DFT results

Nd/Al co-doped SrTiO3 perovskite (6 Nd replacing Sr and 6 Al replacing Ti per 8 f.u.), one quasi-random cell, stress-free, space group Amm2, pseudocubic axes a ≤ b ≤ c, single domain at 0 K and fixed strain by r²SCAN+rVV10 with PBEsol's Born charges and ε∞ (remark: this method missed its lab check; omits the quantum motion that keeps real SrTiO3 non-polar) → smallest principal component of the static permittivity tensor 21.2, intermediate principal static dielectric constant 31.2, maximum static dielectric eigenvalue ε_max 32.6
Si0.5Ge0.5 grown pseudomorphically on Si(001), Si atom (bonded to 2 Si at 2.35 to 2.59 Å and 2 Ge at 2.38 to 2.49 Å; 2.1 Å from the defect's centre; 3.5 Å into the Si0.5Ge0.5 from the interface) at a Ge vacancy (charge -2; 2.1 Å into the Si0.5Ge0.5 from the interface) in a stack by r²SCAN ΔSCF on HSE06 geometries (remark: atoms' shifts narrowly missed their lab check; one small model of the interface; the frozen core made Si's shifts 12% too large in test molecules) → ΔBE(Si 2p) vs. the interior average of defect-free Si0.5Ge0.5 -0.66 eV
AlN, (Ge_Al–Zr_Al) defect complex, charge 0, atom: Zr with 4 N at 2.01 to 2.14 Å, part of the defect by r²SCAN ΔSCF (remark: such values missed their lab check, which had only other elements) → Zr 3d XPS chemical shift vs. Zr on the Al site (q = +1) -1.00 eV, Zr 3d initial-state CLS vs. Zr_Al (q = +1) -0.81 eV, core-hole screening contribution to the Zr 3d binding-energy shift with respect to substitutional Zr_Al with charge +1 -0.19 eV
α-cristobalite SiO2(101) with a single-silanol density of 4.9 nm⁻², band of the Si-O stretch of OH bonded to Si (mixed with the bend of OH bonded to Si; motion of the slab's own bonds; 5 modes per cell) at the reacting site before the step O-H* + Hf(NEt2)4 → O-Hf(NEt2)3* + HNEt2, cell covering 1.6 square nanometres by r²SCAN+rVV10 (remark: such values missed their lab check in r2SCAN+rVV10) → lower end of the band's harmonic frequency range 891 cm^-1, ω_harm (highest mode of the band) 957 cm^-1
Ge, (S_Ge–Sn_Ge) defect complex, at the measured lattice, charge +2, atom: Ge with 3 Ge at 2.45 to 2.46 Å and 1 S at 2.50 Å, 2.5 Å from the defect by r²SCAN ΔSCF (remark: such values missed their lab check; one k-point can split like atoms by about 0.3 eV) → initial-state Ge 2p binding-energy shift with respect to the pristine crystal 1.04 eV
otherwise H-covered Si(001)-2×1, band of the Ge-B stretch of BH2 bonded to Ge and Si (mixed with the wag of BH2 bonded to Ge and Si; bend of SiH bonded to B and two Si; the higher in wavenumber of 2 such; one mode per cell) at the reacting site after the step BH3(g) → BH2* + H* (at the two atoms of one dimer (bare Si and bare Ge)), 2.4 nm² cell by rev-vdW-DF2 (remark: not checked against measurements; other bonds also changed, which the equation doesn't show; the product may have lower forms) → infrared intensity I_⊥ (per cell, field perpendicular to the surface plane) 0.5 km/mol
bare tetragonal W2N(001), of the β-Mo2N type, ordered monolayer of the carboxylic acid C9H18O2 (R-COOH → RCOO* + ½ H2, R = octyl) by optB88-vdW on rev-vdW-DF2 geometries (remark: not checked against measurements; the uncoated surface has a lower, rebuilt form; a small difference, which magnifies errors) → ΔE per added molecule (3.64 → 5.46 molecules/nm², ΔE < 0 favorable) -4.2 eV
antipolar Pbca phase of ZrO2 with 12.5% Ce substitution on the cation sublattice, on a (001) polar-phase template at 0% epitaxial strain, in its own energetically favored orientation, one Zr28Ce4O64 quasirandom configuration by r²SCAN+rVV10 → effective coordination number around Ce 6.8, mean bond length of cerium atoms 2.269 Å, effective coordination number around Zr 6.8, mean bond length of zirconium atoms 2.154 Å, effective coordination number around O 3.4, mean bond length of oxygen atoms 2.162 Å
a bilayer of SnSSe (S-Sn-Se from the bottom) on HfSe2 in AbC CaB stacking, sites lettered from the bottom, anions in capitals, strained to a common lattice by HSE06-D3(BJ) on r²SCAN+rVV10 geometries (remark: not checked against measurements) → electrostatic potential jump from the vacuum below to the vacuum above 380.4 mV
the reaction HCl* → Cl* + H* on Al/Cu-terminated θ-CuAl2(101) by harmonic transition-state theory on RPBE//rev-vdW-DF2 → log10 of the rate constant of the forward reaction in s⁻¹ at 200 °C 10.8, log10 of the rate constant of the forward reaction in s⁻¹ at 300 °C 11.0, log10 of the rate constant of the forward reaction in s⁻¹ at 400 °C 11.1, log10(k_rev/s⁻¹) at 300 °C, per site at unit coverages -0.2, base-10 logarithm of the reactive sticking coefficient at 300 °C -3.4
ZrO2(-111) (monoclinic, hydroxylated, bridging OH at 4.5 nm⁻²), C atom (bonded to 3 H and C; one of 3 alike) of intact adsorbed (3-aminopropyl)triethoxysilane, coverage = 0.75/nm2 by r²SCAN on r²SCAN+rVV10 geometries (remark: a bond of the surface opens) → ground-state Bader charge of C 0.00 e, QTAIM charge of C in the presence of the core hole, including the hole's charge -1.14 e, increase in the adsorbate's Bader electron population with the core hole (an overestimate of the charge transfer) 0.08, range of initial-state C 1s core-level shifts among like atoms (max − min) 0.41 eV
SiH2SiH2 at Ni-terminated Ni2Si(100) (δ phase, b < a < c axis convention) precovered by 2.9 PF3 per nm², 1.05 nm² of surface per periodic cell by rev-vdW-DF2 (remark: the layer rearranges into a higher form than its reference, and a lower one may exist) → minimum bond length from adsorbed-species silicon to surface nickel 2.31 Å, shortest adsorbate-surface Si-Si bond length 2.86 Å, minimum bond length from adsorbed-species hydrogen to surface nickel 1.62 Å, longest Si–H bond in the adsorbed species 1.68 Å, Si–Si bond distance in the adsorbate 2.37 Å
CoFe (Pm-3m), under [110] uniaxial tensile stress by GGA-PBEsol (remark: past the first instability in PBEsol) → net magnetic moment M per 2-atom cell at tensile strain ε = 15% 4.46 Bohr magnetons, net magnetic moment M per 2-atom cell at tensile strain ε = 17.5% 4.46 Bohr magnetons, net magnetic moment M per 2-atom cell at tensile strain ε = 20% 4.47 Bohr magnetons, net magnetic moment M per 2-atom cell at tensile strain ε = 22.5% 4.48 Bohr magnetons, net magnetic moment M per 2-atom cell at tensile strain ε = 25% 4.48 Bohr magnetons, net magnetic moment M per 2-atom cell at tensile strain ε = 27.5% 4.46 Bohr magnetons
In-substituted Pbca HfO2 (antipolar orthorhombic), In/(all cations) = 6.25%, compensating O vacancy site fraction = 1.56%, on a (111) polar-phase template at 0% epitaxial strain, in its own energetically favored orientation, one Hf30In2O63 quasirandom configuration by r²SCAN+rVV10 (remark: not checked against measurements) → calculated energy band gap (counting any defect levels) 4.19 eV
PtAl2 (Fm-3m), I_i center, most stable configuration, I on the site of a displaced Pt atom, 8 Al and 1 Pt neighboring I, host Pt left off lattice positions, I from HI with H2 evolution by r²SCAN+rVV10 on rescaled r²SCAN geometries (remark: not checked against measurements; the lowest interstitial has a host atom off its site, which may take a high barrier to reach; in the undisturbed crystal it would dissolve less, bind to vacancies much more strongly and perhaps move faster) → solution energy without ZPE correction 2.11 eV, energy of dissolution (r2SCAN ZPVE included) 2.12 eV
the reaction SiClF* → SiCl* + F* on Si-terminated ZrSi2(021) (axes c < a < b) by RPBE//rev-vdW-DF2 (remark: not checked against measurements) → ΔE of reaction with adsorbates at infinite separation -0.28 eV